Q: What does DFT (PBEsol) give for LiNiRhTa (space group I-4m2)?
A: The elastic constant C13 is 178.6 GPa, the elastic constant C33 is 242.4 GPa, the elastic constant C44 is 90.37 GPa, the Poisson's ratio (Voigt–Reuss–Hill average) is 0.366, the speed of sound (longitudinal, polycrystalline) is 4.811 km s⁻¹ and the polycrystalline shear wave velocity is 2.208 km s⁻¹.

Task: estimate the SOGGA result for AsMg2P3Sn2 (space group C2).
Answer: frequency of the lowest Γ-point optical mode (negative values denote imaginary frequencies) 69.23 cm⁻¹

Task: estimate the r2SCAN+rVV10 result for C2Hf3N2Ti (space group P-6m2).
Answer: theoretical bandgap 0.00 eV

Q: What does DFT (PBEsol) give for CaSr2Te3 (space group P-3m1)?
A: The theoretical bandgap is 1.46 eV.